Calculated properties

According to PBE+U, ZnO (R-3m) (on the lattice of NiO) has a frequency of the highest optical mode at Γ in the computed cell of 532.5 cm^-1.
At the PBEsol level, intermetallic MnFe2Al (I4/mmm) (biaxial ε_∥ = -0.75%, (100) plane) shows a frequency of the highest optical mode at Γ in the computed cell of 416.4 cm^-1, a maximum atom-resolved spin moment of 2.042 μ_B, a strain energy of 1.997 meV per atom and a half-trace of the in-plane stress tensor (compression negative) of -3.962 GPa.
At the PET-OMat-S (machine-learned potential) level, Fe (I4/mmm) (-3.6% biaxial strain parallel to (110), zero out-of-plane strain) shows a frequency of the highest optical mode at Γ in the computed cell of 310.3 cm^-1.
At the LDA level, PbSnSSe (Pmc2_1) shows a frequency of the highest optical mode at Γ in the computed cell of 272.7 cm^-1.